[DD-PBE0 on HSE06 geometries] 4H-silicon carbide, substitutional Ti impurity at the Si site next to H at an interstitial site, 4H polytype, charge 0, spin 1/2, on the quasi-cubic site of Si, about Cs symmetry, nucleus: Si with 4 C at 1.83 to 1.90 Å, 3.16 Å from the atom with the most spin, mean of 2 alike (remark: this charge is never the stable one): site spin magnetisation (Voronoi-cell integration) = 0.004 electrons
[TASK] O vacancy near the interface of SiO2 on relaxed Si0.25Ge0.75(001), within a-SiO2, 1.5 Å beyond interface 1, first shell of 2 Si (remark: one site in one model; not converged with the cell's size; the same calculation in HSE06 missed its lab check): U_eff = E(q+1) + E(q−1) − 2E(q) at q = +1 = -1.67 eV
[transition-state theory with Eckart tunneling on r²SCAN-D4//ωB97X-D3(BJ)] gas-phase ligand-exchange reaction SiHCl3 + In(CH3)3 → SiHCl2CH3 + In(CH3)2Cl (remark: not checked against measurements): log10 k at 100 °C (high-pressure limit, k in cm³ molecule⁻¹ s⁻¹) = -26.3, log10 k at 200 °C (high-pressure limit, k in cm³ molecule⁻¹ s⁻¹) = -24.0, log10 k at 300 °C (high-pressure limit, k in cm³ molecule⁻¹ s⁻¹) = -22.6, log10 k at 400 °C (high-pressure limit, k in cm³ molecule⁻¹ s⁻¹) = -21.5
[DFT-r2SCAN] monoclinic (P21/c) ZrO2 where Y occupies 3.12% of the cation sites and H occupies 1.56% of the anion sites, zero stress, one Zr31YO63H special quasirandom structure (SQS) (remark: not checked against measurements): min(a_pc, b_pc, c_pc) = 5.165 Å, b_pc (a_pc ≤ b_pc ≤ c_pc) = 5.223 Å, largest pseudocubic lattice parameter = 5.343 Å
[ωB97X-D3(BJ)] transition state of the gas-phase reaction MoH2Cp2 + Si(OCH3)(OSiH3)3 → MoH(CH3O)Cp2 + SiH(OSiH3)3, singlet path; second reactant: a molecular model of a methoxy group; surface modeled: silica: imaginary frequency magnitude = 312 1/cm, length of the additional Mo-Si bond between the two reactants = 3.39 Å, bond order (Mayer) of the additional Mo···Si bonding interaction between the reactants = 0.12, Σq_Hirshfeld (atoms of reactant 1) = 0.48 e
[r²SCAN+rVV10] (10-10) surface of GaN, capped with one NH2 per top-layer Ga and one H per top-layer N, after uptake of 1.0 HF per nm², in-plane supercell area: 0.99 nm2 (remark: from a provisional projection): ICOHP(H-N), mean for added H bonded to 1 N = -9.10 eV, mean BO(H–N) by ICOBI, added H bonded to 1 N = 0.85
[ωB97M-V//r²SCAN+rVV10] (01-12) surface of InF3, reaction In* + 3 F* + 2 CH3SH(g) → In vacancy + InF(SCH3)2(g) + 2 HF(g) at a top In atom (originally bonded to 6 F), in-plane supercell area: 1.17 nm2 (remark: r2SCAN+rVV10 missed its lab check on which materials etch): overall energy of reaction per atom etched = 4.05 eV
[rev-vdW-DF2//r²SCAN+rVV10] Si(111), with one H on each top Si atom, reaction Si-H* + Ta(NMe2)5 → Si-Ta(NMe2)4* + HNMe2 (ligand exchange on a hydrogen-ended surface), 1.15 nm² cell (remark: not checked against measurements; a higher saddle may lie on the way): activation energy from the adsorbed state = 1.20 eV, TS energy relative to isolated reactants = 0.56 eV, reverse-direction barrier height, max rise from a minimum to a saddle = 0.54 eV, overall energy barrier including desorption (largest rise from any state to a subsequent one) = 1.20 eV
[DFT-r2SCAN] amorphous Ga-Zn-O with Ga:Zn = 1:5, Zn atom (bonded to 4 O; 3.16 Å from the defect) at an O vacancy with one H 2.4 Å away (charge -1; as H on metal; the missing O was bonded to 4 Zn; the metals nearest to the vacant site are Zn at 1.6 Å, Zn at 1.6 Å, Zn at 1.8 Å, Zn at 2.3 Å and Zn at 3.2 Å) (remark: such values missed their lab check; a learned potential made the glass; the structure isn't a minimum in HSE06; it may ionize in a larger cell; metals trap two of the electrons, and in HSE06 such forms are almost never as stable as charge +1): ⁶⁷Zn C_Q = 17.2 MHz, asymmetry parameter of the nuclear quadrupole interaction = 0.73
[DFT-PBEsol] PbTiO3 (perovskite), (110) epitaxial film at a biaxial misfit strain of +2%, P1 phase (remark: not checked against measurements): lowest Γ-point optical phonon frequency (20-atom cell, no LO-TO splitting) = 27 1/cm, highest long-wavelength optical phonon frequency (20-atom cell, no longitudinal-transverse splitting) = 789 1/cm
[ωB97M-V/SMD//B3LYP-D4] Sn(OH)3-OSi(OH)3 + HF2⁻ reaction in water (Sn–O bond breaking, Sn silicate cluster model), pathway with the entering group first bound to the metal, at 1 M etchant with 3 more explicit waters (remark: this method missed its lab check; includes the metal's uptake of water; the metal may hold too few waters; forms with a further bridge, which can be much lower, were left out): ΔG(separated reactants → reactant complex) at 25 °C = -55.8 kJ/mol, ΔG(TS2) vs. separated reactants (Sn–F formation, 2 H transfers, 25 °C) = -35.5 kJ/mol, free energy of intermediate 2, with the bond unbroken and a new non-aqua ligand on the metal centre, relative to the isolated reactants at 25 °C = -77.4 kJ/mol, Gibbs free energy of TS3 (Sn-O bond cleavage) relative to the separated reactants at 25 °C = -58.0 kJ/mol
[one-shot HSE06 on r²SCAN+rVV10 orbitals and geometries] a free-standing (-111) film of 6 cation layers cut from monoclinic (P21/c) ZrO2, bare, doped with 1 Ce for Zr per 44 Å² cell, dopants in the second cation layer (remark: not checked against measurements; the k-mesh can miss a band edge): ionization potential (IP) at the face nearest the dopants = 7.58 eV, ionization energy I of the face farther from the dopants = 7.60 eV, electron affinity (E_vac − E_C), near-dopant face = 2.90 eV, E_vac − E_CBM at the far surface = 2.91 eV, calculated energy band gap (counting any surface states) = 4.69 eV
[PBEsol ΔSCF on r²SCAN+rVV10 geometries] clean Ge(100)-p(2×2) with buckled dimers, surface Ge atom (bonded to 3 Ge, and to O of the adsorbate; 0.4 Å below the adsorbate-free surface's top heavy atom) beside the adsorbed product of the step H2O → OH* + H* (H2O dissociates at a bond to H), coverage 0.78 × 10¹⁴ cm⁻² (remark: a 3p hole stands in for the 3d one; the product may have lower forms): E_B(Ge 3d5/2) (adsorbate-free surface E_vac = 0, calibrated to one experimental line) = 34.36 eV, Ge 3d5/2 binding energy shift relative to the substrate peak = 0.54 eV
[DFT-r2SCAN] melt-quenched amorphous InGaZnO4 (quench rate 270 K/ps), O atom (bonded to 3 In and 1 Ga; 3.91 Å from the defect) at an O vacancy with one H 2.7 Å away (charge -1; as H on metal; the missing O was bonded to 1 In, 1 Ga and 1 Zn; the metals nearest to the vacant site are In at 1.3 Å, Ga at 1.6 Å, Zn at 2.7 Å, In at 3.1 Å and Ga at 3.4 Å) (remark: not checked against measurements; a learned potential made the glass; metals trap two of the electrons, and in HSE06 such forms are almost never as stable as charge +1; without the cell's charged background, about 0.2 eV higher per unit of positive charge; with the core hole its sign may differ): initial-state O 1s core-level binding energy shift relative to the O average in the defect-free film = 0.01 eV, initial-state oxygen 1s core-electron binding energy minus that of the same atom without the defect = 0.11 eV
[PBE0-D3(BJ)//ωB97X-D3(BJ)] intermediate (IM) formed from YCl3 and SiF2 en route to the insertion product Y(SiClF2)Cl2 in the gas phase, singlet spin state, has both the bonds the reaction breaks and those it forms, lies off the path (remark: not checked against measurements): relative enthalpy ΔH at 298 K (isolated reactants taken as zero) = -112.5 kJ/mol
[r²SCAN+rVV10] Cl-terminated Si0.5Ge0.5(100)-(2×1) with one Cl per dimer atom, etch step (*Si)GeCl3 + *Si-Cl → *Si-*Si + GeCl4(g), where the two that stay were already bonded before the step (GeCl4 leaving, with a neighbour's Cl; once the site has reacted with 2 HCl), Ge site, reactant r(Ge-Cl) = 2.15, 2.16, 2.16 Å and r(Ge-Si) = 2.45 Å, rupture of the 2.45 Å bond, A_cell = 1.22 nm² (remark: includes the strain of a crowded layer; one random arrangement of the alloy; the saddle covers only part of the step): ΔZPE‡ = -0.06 eV